DFT results

[PBEsol] SrNa₂S₂ [P-3m1]: V/N = 24.2 Å³/atom
[MACE-MPA-0 (machine-learned potential)] Al2S3 [Imm2]: V/N = 22.5 Å³/atom
[r2SCAN] W₂Ru₅ [R-3m], +1.2% biaxial strain in the (0001) plane: V/N = 14.5 Å³/atom
[r2SCAN] ordered In₀.₆Al₀.₄As [R3m]: V/N = 26.1 Å³/atom
[SevenNet-l3i5 (machine-learned potential)] Ca₂Sn₄BiSb₃ [Pm], at 8 GPa: V/N = 25.0 Å³/atom
[r2SCAN] CaCu₂In₂S₅ [P1]: V/N = 22.9 Å³/atom
[r2SCAN] Ti₃NbC₃ [Cmcm]: V/N = 11.7 Å³/atom
[MACE-MPA-0 (machine-learned potential)] CsTl₂OCl [P4/mbm]: V/N = 31.8 Å³/atom